wurtzite ZnS doped with 16.7% Cd on the cation sites, stress-free, one quasi-random Zn40Cd8S48 cell, lowest unconstrained path found for polarization reversal in 48 formula units by r2SCAN+rVV10 => volume per cation site (at the transition state) 41.42 Å³, c/a ratio (at the transition state) 1.639, theoretical band gap (at the transition state) 2.48 eV
HfSiO4 (space group I41/amd), Ni on Hf's site, net spin 3 μB at charge +1 and 2 μB at charge 0 by HISS + one-dimensional multiphonon theory with HSE06 coupling (remark: such values missed their lab check badly, and real capture can be far faster) => direct multiphonon capture cross-section at 300 K (hole capture at charge 0) 3.7e-16 cm²